Within PBEsol, Re5FeSn2 [Amm2] (at 15 GPa) is found to have a magnetization M of 0.20 μ_B/atom.

Within PBE, LiIn2 [P-3m1] (remark: doubtful: the k-mesh, or the interpolation on it, may be too coarse) is found to have a near-Fermi-level density of states (DOS, window half-width ≈ 0.2 eV) of 0.307 states/eV per atom and a ⟨v_F⟩ of 9.325 10⁵ m/s.

Fe3Ag3Se4 [Cm, no. 8] was studied in PBE, where its near-Fermi-level density of states (DOS, window half-width ≈ 0.2 eV) equals 0.946 states/eV per atom, its spin polarization near the Fermi level equals -45.11 % and its maximum spin magnetic moment on a single atom equals 2.929 μ_B.

KNbS3 [R3m, no. 160] was studied in HSE06@PBE, where its calculated band gap E_g equals 1.53 eV.

Within vdW-DF-C09, AgCuIn4 [I422] (+3% uniaxial strain along [001]) is found to have a near-Fermi-level density of states (DOS, window half-width ≈ 0.2 eV) of 0.393 states/eV per atom, an energy relative to the unstrained structure of 2.175 meV per atom and a σ_uniaxial (tensile > 0) of 0.931 GPa.

GeO2 [C2221] was studied in SevenNet-0+D3(BJ) (machine-learned potential), where its ΔE_f equals -1.65 eV per atom. Experiment gives GeO2 (phase not stated) a formation enthalpy of -138.7 kcal/mol, or -2.005 eV/atom (crystalline).

Within PBE+D3(BJ), Mo2Se3Te [P3m1] (+1.5% biaxial strain in the (0001) plane) is found to have a strain along the (0001) plane normal of -0.619 %.

Within HSE06, SnSiO4 [R-3m] is found to have a calculated minimum vertical band gap of 3.355 eV.

Within r²SCAN, Ti3MoSi2C6 [C2, no. 5] (+1% (001) biaxial strain) is found to have a unit-cell parameter a of 10.35 Å, a unit-cell edge length b of 4.622 Å, a c-axis lattice parameter of 6.495 Å, a crystallographic density D_x of 4.157 g/cm^3, an average nearest-neighbor distance ⟨d_NN⟩ of 1.948 Å and a d_min(Mo–first shell) of 1.993 Å.

InAl5N6 [P3m1, no. 156] (shear strain of +3.6% between the [0001] and [11-20] directions) was studied in HSE06@PBE, where its calculated minimum vertical band gap equals 2.602 eV.

Within PBEsol, Al4PAs2Sb [Pmm2] (+3% biaxial strain in the (001) plane, other dimensions held) is found to have a frequency of the lowest Γ-point optical mode (negative values denote imaginary frequencies) of 72.00 cm-1.

zinc indium selenide [Aem2, no. 39] was studied in PBE (remark: doubtful: it includes the strain energy of another functional's geometry), where its ΔE_f equals -0.58 eV per atom.